DFT results

the Ca-Mg-Cd compound Ca4Mg3Cd (space group Im-3m) was studied in r²SCAN, where its near-Fermi-level density of states (DOS, window half-width ≈ 0.4 eV) equals 0.759 states/eV per atom.
the Zr-Ti-Ir-Cu compound ZrTiIr4Cu2 (space group P4/mmm) (2 + 2 superlattice) was studied in vdW-DF-cx (remark: doubtful: the average over energy may be far from the value at the Fermi level itself, and can even change the other way), where its near-Fermi-level density of states (DOS, window half-width ≈ 0.4 eV) equals 0.732 states/eV per atom.
the Zr-Nb-Cd compound ZrNb2Cd (space group P42/mmc) was studied in r²SCAN+D3(BJ)-ATM, where its near-Fermi-level density of states (DOS, window half-width ≈ 0.4 eV) equals 1.105 states/eV per atom.
Within r²SCAN-L, Ni2GaSnAl (space group P2/c) (2 + 2 superlattice) is found to have a near-Fermi-level density of states (DOS, window half-width ≈ 0.4 eV) of 0.255 states/eV per atom.
the Pt-Zn compound PtZn3 (space group I4/mmm) was studied in vdW-DF3-opt2, where its near-Fermi-level density of states (DOS, window half-width ≈ 0.4 eV) equals 0.235 states/eV per atom.
Within PBEsol, LaNiSnSi (space group Cmcm) is found to have a near-Fermi-level density of states (DOS, window half-width ≈ 0.4 eV) of 0.394 states/eV per atom.
Within r²SCAN, the Pd-Cu compound Pd3Cu2 (space group R-3m) is found to have a near-Fermi-level density of states (DOS, window half-width ≈ 0.4 eV) of 0.875 states/eV per atom.
Within MS1, the Fe-Pt-Au-Cu compound FePtAuCu (space group I-4m2) is found to have a near-Fermi-level density of states (DOS, window half-width ≈ 0.4 eV) of 0.509 states/eV per atom, a spin polarization near the Fermi level of -55.48 % and a maximum local spin moment of 3.299 Bohr magnetons.
Within r²SCAN+SOC, the La-Cu-Hg-Au compound LaCuHgAu (space group C2/m) (2 + 2 superlattice) is found to have a near-Fermi-level density of states (DOS, window half-width ≈ 0.4 eV) of 0.519 states/eV per atom.
the V-Cr-Pt compound VCrPt2 (space group P4/mmm) (2 + 2 superlattice) was studied in PBEsol, where its near-Fermi-level density of states (DOS, window half-width ≈ 0.4 eV) equals 1.023 states/eV per atom, its spin polarization near the Fermi level equals 15.55 % and its maximum local spin moment equals 0.636 Bohr magnetons.
Within r²SCAN, YOs2 (space group Fd-3m) is found to have a near-Fermi-level density of states (DOS, window half-width ≈ 0.4 eV) of 0.935 states/eV per atom.
the Nb-Al compound NbAl (space group P4/mmm) was studied in PBEsol, where its near-Fermi-level density of states (DOS, window half-width ≈ 0.4 eV) equals 0.549 states/eV per atom, its elastic stiffness c11 equals 318.3 GPa, its elastic stiffness c12 equals 43.08 GPa, its elastic stiffness c13 equals 111.4 GPa, its elastic stiffness c33 equals 221.3 GPa and its elastic stiffness c44 equals 111.3 GPa.
the Sc-Ni-Pd compound Sc2NiPd (space group P4/mmm) (1 + 1 superlattice) was studied in PBEsol, where its near-Fermi-level density of states (DOS, window half-width ≈ 0.4 eV) equals 0.711 states/eV per atom, its Voigt–Reuss–Hill shear modulus equals 46.31 GPa, its Young's modulus (Voigt–Reuss–Hill average) equals 123.2 GPa, its Poisson's ratio (Voigt–Reuss–Hill average) equals 0.330, its aggregate compressional wave velocity VP equals 5.311 km s⁻¹ and its S-wave velocity of the polycrystalline material equals 2.675 km s⁻¹.
GeLa4PTe2 (space group Cmmm) was studied in PBEsol, where its near-Fermi-level density of states (DOS, window half-width ≈ 0.4 eV) equals 0.404 states/eV per atom.
Within AM05, ZrTaNbN (zirconium tantalum niobium nitride) (space group P4mm) (1 + 1 superlattice) is found to have a near-Fermi-level density of states (DOS, window half-width ≈ 0.4 eV) of 0.739 states/eV per atom.
Within LDA, Ca2GeN2Rh2Si (space group P4mm) (1 + 1 superlattice) is found to have a near-Fermi-level density of states (DOS, window half-width ≈ 0.4 eV) of 0.211 states/eV per atom.
Within HSE06, PdB (space group Pnma) is found to have a near-Fermi-level density of states (DOS, window half-width ≈ 0.4 eV) of 0.302 states/eV per atom.
ZrSe (space group Cmcm) was studied in AM05, where its near-Fermi-level density of states (DOS, window half-width ≈ 0.4 eV) equals 0.408 states/eV per atom.
Within mBEEF, Sc2Co3Ir3B4 (scandium cobalt iridium boride) (space group P6/mmm) (1 + 1 superlattice) is found to have a near-Fermi-level density of states (DOS, window half-width ≈ 0.4 eV) of 0.366 states/eV per atom, a spin polarization near the Fermi level of 28.41 % and a maximum local spin moment of 0.659 Bohr magnetons.
the Y-Pd-Au-Pb compound Y4PdAuPb2 (space group Pm) (1 + 1 superlattice) was studied in PBEsol, where its near-Fermi-level density of states (DOS, window half-width ≈ 0.4 eV) equals 0.664 states/eV per atom.
Within r²SCAN+rVV10, the Ti-Cu-Ni compound Ti2Cu5Ni5 (space group Pmmm) (1 + 1 superlattice) is found to have a near-Fermi-level density of states (DOS, window half-width ≈ 0.4 eV) of 0.525 states/eV per atom.
Within SCAN, GeSiZr4 (space group P4/nbm) (1 + 1 superlattice) is found to have a near-Fermi-level density of states (DOS, window half-width ≈ 0.4 eV) of 0.513 states/eV per atom.
the Rh-Zn-Ga compound RhZn2Ga (space group P21/m) was studied in PBEsol, where its near-Fermi-level density of states (DOS, window half-width ≈ 0.4 eV) equals 0.346 states/eV per atom.
Within PBEsol, the Mn-Cu compound MnCu (space group Pmma) (2 + 2 superlattice) is found to have a near-Fermi-level density of states (DOS, window half-width ≈ 0.4 eV) of 0.958 states/eV per atom.